Computed values

Task: estimate the r²SCAN+rVV10//rev-vdW-DF2 result for the reaction CHNH* → CNH* + H* on Al/Co-terminated CoAl(110) (remark: the same calculation in rev-vdW-DF2 missed its lab check; the slab's lower magnetic state isn't used).
Answer: barrier height from the adsorbed reactant to the transition state 1.05 eV

Task: estimate the RPBE//rev-vdW-DF2 result for the reaction Ru(PhEt)(chd)* → Ru(cyclo[C(CHCH3)CHCHCHCHCH])(chd)* + H* on Ru(0001) precovered with 5.0 H per nm² (1.59 nm² cell, PhEt: ethylbenzene, chd: 1,3-cyclohexadiene) (remark: the search may have missed a lower arrangement of the layer; the reactant is unbound in this method, so this means little).
Answer: barrier height from the adsorbed reactant to the transition state 0.51 eV

Q: What does optB88-vdW//rev-vdW-DF2 give for the reaction CH3OH* → CH3* + OH* on Si-terminated MnP-type RhSi(011) (axes b < a < c) (remark: the same calculation in rev-vdW-DF2 missed its lab check; a structure isn't fully relaxed)?
A: The barrier height from the adsorbed reactant to the transition state is 1.01 eV and the transition-state level on the energy profile, with the gas-phase reactant as zero is 0.10 eV.

Q: What does rev-vdW-DF2 give for the splitting of adsorbed CH3NCH2 into adsorbed CH3NCH and one hydrogen adatom on the silicon-terminated (10-11) plane of hexagonal MoSi2 (remark: this method missed its lab check)?
A: The barrier height from the adsorbed reactant to the transition state is 0.94 eV and the transition-state level on the energy profile, with the gas-phase reactant as zero is -1.03 eV.

Task: estimate the RPBE//rev-vdW-DF2 result for CH3NH* dissociation to CH3N* + H* on the NiAl(110) surface exposing both Al and Ni.
Answer: barrier height from the adsorbed reactant to the transition state 0.90 eV

Task: estimate the rev-vdW-DF2 result for the fragmentation CHOH(a) → CH(a) + OH(a) on (10-11)-oriented ε-TaN with nitrogen termination (remark: this method missed its lab check).
Answer: barrier height from the adsorbed reactant to the transition state 0.01 eV

Q: What does rev-vdW-DF2 give for Mo(111): cyclo[CH2CH2CH2CHCH]* → cyclo[CH2CH2CHCHCH]* + H* (remark: this method missed its lab check)?
A: The barrier height from the adsorbed reactant to the transition state is 0.27 eV and the transition-state level on the energy profile, with the gas-phase reactant as zero is -1.43 eV.

Task: estimate the r²SCAN+rVV10//rev-vdW-DF2 result for the reaction Ru(dmbd)(CO)* → Ru(dmbd)* + CO* on Ru/Si-terminated CsCl-type RuSi(110) (dmbd: 2,3-dimethylbutadiene) (remark: the same calculation in rev-vdW-DF2 missed its lab check).
Answer: barrier height from the adsorbed reactant to the transition state 0.64 eV

Q: What does RPBE//rev-vdW-DF2 give for the reaction SiCl2I* → SiCl2* + I* on Si-terminated NiSi2(111)?
A: The barrier height from the adsorbed reactant to the transition state is 0.84 eV.

Q: What does r²SCAN+rVV10//rev-vdW-DF2 give for Ti(NH2)I2* dissociation to Ti(NH)I2* + H* on the TiN(100) surface exposing both N and Ti (remark: the same calculation in rev-vdW-DF2 missed its lab check)?
A: The barrier height from the adsorbed reactant to the transition state is 1.06 eV.

Q: What does optB88-vdW//rev-vdW-DF2 give for the dissociation of adsorbed CH3C(C)CH3 into adsorbed CH3C(C)CH2 and H on W(110) (remark: the same calculation in rev-vdW-DF2 missed its lab check)?
A: The barrier height from the adsorbed reactant to the transition state is 0.57 eV.

Task: estimate the optB88-vdW//rev-vdW-DF2 result for the elementary step AlHBr2* + * → AlHBr* + Br* on Al3Ta(110) with Al termination (remark: the same calculation in rev-vdW-DF2 missed its lab check).
Answer: barrier height from the adsorbed reactant to the transition state 0.62 eV and transition-state level on the energy profile, with the gas-phase reactant as zero -1.67 eV

Task: estimate the optB88-vdW//rev-vdW-DF2 result for the reaction HCOOH* → COOH* + H* on Cu(111) (remark: the same calculation in rev-vdW-DF2 missed its lab check).
Answer: barrier height from the adsorbed reactant to the transition state 1.25 eV and transition-state level on the energy profile, with the gas-phase reactant as zero 0.78 eV

Task: estimate the optB88-vdW//rev-vdW-DF2 result for the reaction Al(CH3)BrCl* → Al(CH3)Br* + Cl* on Al-terminated Al3Ti(110) (remark: the same calculation in rev-vdW-DF2 missed its lab check).
Answer: barrier height from the adsorbed reactant to the transition state 0.22 eV and transition-state level on the energy profile, with the gas-phase reactant as zero -1.58 eV

Task: estimate the rev-vdW-DF2 result for the reaction SiH2Cl2* → SiH2Cl* + Cl* on Co/Si-terminated CoSi(100) precovered with 8.5 Cl per nm² (1.17 nm² cell) (remark: this method missed its lab check on clean surfaces' barriers; the surface itself rearranges; it may split as it lands; the layer rearranges into a higher form than its reference, and a lower one may exist).
Answer: barrier height from the adsorbed reactant to the transition state 2.65 eV

Task: estimate the optB88-vdW//rev-vdW-DF2 result for the reaction SiBrCl2* → SiBrCl* + Cl* on Si-terminated C54-TiSi2(111) (remark: the same calculation in rev-vdW-DF2 missed its lab check).
Answer: barrier height from the adsorbed reactant to the transition state 0.21 eV

Q: What does RPBE//rev-vdW-DF2 give for the reaction Rh(Cp)* → Rh* + (Cp)* on Rh(111) (remark: DFT didn't follow the whole path)?
A: The barrier height from the adsorbed reactant to the transition state is 1.30 eV.

Q: What does rev-vdW-DF2 give for the surface reaction CH3NCH2(a) → CH3NCH(a) + H(a) on the Si termination of TiSi(210) (unit cell axes b < c < a) (remark: this method missed its lab check)?
A: The barrier height from the adsorbed reactant to the transition state is 0.74 eV and the transition-state level on the energy profile, with the gas-phase reactant as zero is -0.99 eV.

Q: What does r²SCAN+rVV10//rev-vdW-DF2 give for the reaction CH3CH2CH2* → CH3CHCH2* + H* on Si-terminated PtSi(011) (axes b < a < c) (remark: the same calculation in rev-vdW-DF2 missed its lab check)?
A: The barrier height from the adsorbed reactant to the transition state is 1.31 eV.

Q: What does optB88-vdW//rev-vdW-DF2 give for the reaction Ni(tmeda)Cl2* → NiCl2* + tmeda* on Ni-terminated δ-Ni2Si(100) (axes b < a < c) (tmeda: tetramethylethylenediamine) (remark: the same calculation in rev-vdW-DF2 missed its lab check; the path may rise further; only an estimate, as no saddle converged)?
A: The barrier height from the adsorbed reactant to the transition state is 0.20 eV and the transition-state level on the energy profile, with the gas-phase reactant as zero is -2.50 eV.

Task: estimate the rev-vdW-DF2 result for the dissociation step *CH2C → *CH2 + *C on the (100) facet of HfN terminated by both Hf and N (remark: this method missed its lab check; the program warned about an electronic state; the barrier may be too low, as DFT didn't follow the whole path).
Answer: barrier height from the adsorbed reactant to the transition state 1.57 eV

Q: What does rev-vdW-DF2 give for the reaction Al(CH3CH(CH2)CH3)2F* → Al(CH3CH(CH2)CH3)2* + F* on Al/Rh-terminated RhAl(110) (remark: this method missed its lab check)?
A: The barrier height from the adsorbed reactant to the transition state is 0.85 eV and the transition-state level on the energy profile, with the gas-phase reactant as zero is -1.26 eV.

Task: estimate the rev-vdW-DF2 result for *MoO2(NH3) → *MoO(NH2)(OH) on β-Mo2N(001) (Mo/N termination) (remark: this method missed its lab check).
Answer: barrier height from the adsorbed reactant to the transition state 1.16 eV

Q: What does RPBE//rev-vdW-DF2 give for decomposition of adsorbed CH2C(O)CHCC to adsorbed CCCHCO and adsorbed CH2 on the Co(0001) surface?
A: The barrier height from the adsorbed reactant to the transition state is 0.76 eV.